First-principles data

Within PW6B95-D3(BJ)//ωB97X-D3(BJ), the product complex of the gas-phase protolysis RhCp(CO)2 + HCl → RhCl(CO)2 + CpH (singlet spin state) (remark: not checked against measurements) is found to have an enthalpy at 298 K relative to the separated reactants of -11.9 kJ/mol.